{"compound": "RbTlNiBr4", "space_group": "P21/m", "method": "r²SCAN+U+rVV10", "Curie-Weiss temperature θ_CW [K]": -15}
{"compound": "triclinic C26H28CoF2N4O10", "space_group": "P-1", "method": "r²SCAN+rVV10", "Curie-Weiss temperature θ_CW [K]": -0.12}
{"compound": "pyrochlore O7Ru2Y2", "method": "r2SCAN", "Curie-Weiss temperature θ_CW [K]": -450, "measured": "Curie-Weiss temperature -1100 K (pyrochlore)"}
{"compound": "Cs2VF6", "space_group": "Cmcm", "method": "r²SCAN+U", "Curie-Weiss temperature θ_CW [K]": 0.24}
{"compound": "tetragonal NiPdRhV", "space_group": "I-4m2", "method": "r2SCAN", "Curie-Weiss temperature θ_CW [K]": 151}
{"compound": "orthorhombic La3N2Se", "space_group": "Cmcm", "method": "r2SCAN", "Curie-Weiss temperature θ_CW [K]": 102}
{"compound": "triclinic C10H12Cl4MnN2", "space_group": "P-1", "method": "r²SCAN+rVV10", "Curie-Weiss temperature θ_CW [K]": 0.24}
{"compound": "monoclinic C16H16ClMnN2O3", "space_group": "P2_1", "method": "r²SCAN+rVV10", "Curie-Weiss temperature θ_CW [K]": -4.3}